First-principles data

W9C (I4/mmm) by DFT-r2SCAN => density ρ 18.49 g/cm^3, decomposition energy (negative if stable) 147 meV/atom, cohesive energy 7.82 eV/atom, density of states at the Fermi level 0.53 per eV per atom
Zn2Al2O5 (P21) by DFT-r2SCAN => density ρ 4.84 g/cm^3, decomposition energy (negative if stable) 82 meV/atom, cohesive energy 5.24 eV/atom
Ag2IrWO6 (P-1) by DFT-r2SCAN => density ρ 8.42 g/cm^3, decomposition energy (negative if stable) 55 meV/atom, cohesive energy 5.00 eV/atom
AgCo2O4 (R-3m) by r²SCAN+U => density ρ 6.46 g/cm^3, decomposition energy (negative if stable) 114 meV/atom
cubic NiO by r²SCAN+U => density ρ 6.78 g/cm^3; vs expt.: density = 6.72 g/cm³ (298 K)
Ge3Se4 (P-1) by r²SCAN+rVV10 => density ρ 4.55 g/cm^3, decomposition energy (negative if stable) 9 meV/atom, cohesive energy 3.54 eV/atom
BeAlBO4 (Pnma) by DFT-r2SCAN => density ρ 3.57 g/cm^3, decomposition energy (negative if stable) 269 meV/atom, cohesive energy 6.24 eV/atom
ordered AlSb0.5As0.5 (I-42d) by DFT-r2SCAN => density ρ 4.01 g/cm^3, decomposition energy (negative if stable) 20 meV/atom, cohesive energy 3.58 eV/atom
Y2MnTe4 (R-3m) by r²SCAN+rVV10 => density ρ 5.57 g/cm^3, cohesive energy 4.44 eV/atom
Zn3MoO5 (P1) by DFT-r2SCAN => density ρ 5.79 g/cm^3, decomposition energy (negative if stable) 63 meV/atom, cohesive energy 4.44 eV/atom
Zr7B3 (P-3m1) by DFT-r2SCAN => density ρ 6.36 g/cm^3, decomposition energy (negative if stable) 26 meV/atom, cohesive energy 6.29 eV/atom, density of states at the Fermi level 0.60 per eV per atom
Nb4Rh3B6 (Cc) by DFT-r2SCAN => density ρ 8.55 g/cm^3, cohesive energy 6.74 eV/atom, density of states at the Fermi level 0.541 per eV per atom
CuAgBi (P-1) by r²SCAN+rVV10 => density ρ 9.87 g/cm^3, decomposition energy (negative if stable) 49 meV/atom, cohesive energy 3.23 eV/atom, density of states at the Fermi level 0.27 per eV per atom
KNaBa2Sr5Si16 (P1), no spin by DFT-r2SCAN => density ρ 3.02 g/cm^3, cohesive energy 3.90 eV/atom
TaFeAs2 (Pnma) by r²SCAN+rVV10 => density ρ 10.28 g/cm^3, cohesive energy 5.20 eV/atom, density of states at the Fermi level 0.343 per eV per atom
WMoO5 (Pc) by r²SCAN+rVV10 => density ρ 7.26 g/cm^3, decomposition energy (negative if stable) 30 meV/atom, cohesive energy 6.32 eV/atom, density of states at the Fermi level 0.14 per eV per atom
Cs4CI3 (Cmmm) by DFT-r2SCAN => density ρ 3.95 g/cm^3, cohesive energy 3.03 eV/atom
alpha-Bi2O3 by DFT-r2SCAN => density ρ 9.53 g/cm^3, cohesive energy 3.83 eV/atom; vs expt.: density = 9.371 g/cm³ (α (bismite), 298 K, X-ray density), cohesive energy = 3.573 eV per atom (monoclinic, 0 K)
Ba2Ag2WTe5 (P1) by DFT-r2SCAN => density ρ 6.92 g/cm^3, decomposition energy (negative if stable) 59 meV/atom, cohesive energy 3.78 eV/atom, density of states at the Fermi level 0.08 per eV per atom
La3MoS6 (Pnnm) by r²SCAN+rVV10 => density ρ 5.14 g/cm^3, decomposition energy (negative if stable) 66 meV/atom, cohesive energy 5.78 eV/atom
Mg2Ga2O3 (P63/mmc) by DFT-r2SCAN => density ρ 4.55 g/cm^3, decomposition energy (negative if stable) 273 meV/atom, cohesive energy 4.46 eV/atom, density of states at the Fermi level 0.16 per eV per atom
Fe3SnSi (P4/nmm) by DFT-r2SCAN => density ρ 7.37 g/cm^3, decomposition energy (negative if stable) 76 meV/atom, cohesive energy 4.48 eV/atom, density of states at the Fermi level 0.60 per eV per atom
Li4Ga3AlGe4 (I-42m) by DFT-r2SCAN => density ρ 4.35 g/cm^3, decomposition energy (negative if stable) 1 meV/atom, cohesive energy 3.16 eV/atom
CuVO2 (R-3m) by r²SCAN+rVV10 => density ρ 5.67 g/cm^3, decomposition energy (negative if stable) 118 meV/atom, cohesive energy 5.58 eV/atom
Bi3SbTe6 (C2/m) by r²SCAN+rVV10 => density ρ 7.15 g/cm^3, decomposition energy (negative if stable) 2 meV/atom, cohesive energy 2.78 eV/atom
Ti3VMn2C (P4/mmm) by DFT-r2SCAN => density ρ 5.53 g/cm^3, decomposition energy (negative if stable) 61 meV/atom, cohesive energy 5.05 eV/atom, density of states at the Fermi level 0.58 per eV per atom
CaCrSb (P-62m) by r²SCAN+rVV10 => density ρ 4.91 g/cm^3, decomposition energy (negative if stable) 76 meV/atom, cohesive energy 3.58 eV/atom
SrCr3Si (R-3m) by DFT-r2SCAN => density ρ 4.50 g/cm^3, decomposition energy (negative if stable) 152 meV/atom, cohesive energy 3.45 eV/atom, density of states at the Fermi level 0.55 per eV per atom
MgRu2Sb (Fm-3m) by r²SCAN+rVV10 => density ρ 9.55 g/cm^3, cohesive energy 4.74 eV/atom, density of states at the Fermi level 0.347 per eV per atom
TaBe2C2 (P-3m1) by DFT-r2SCAN => density ρ 8.66 g/cm^3, decomposition energy (negative if stable) 62 meV/atom, cohesive energy 6.54 eV/atom, density of states at the Fermi level 0.19 per eV per atom
Zr2TiN4 (Pca21), spin-restricted by DFT-r2SCAN => density ρ 5.98 g/cm^3, cohesive energy 6.76 eV/atom
SrCO3 (P-62m) by DFT-r2SCAN => density ρ 3.85 g/cm^3, decomposition energy (negative if stable) 390 meV/atom, cohesive energy 5.66 eV/atom; vs expt.: SrCO3 (strontianite, Pnma): density = 3.7 g/cm³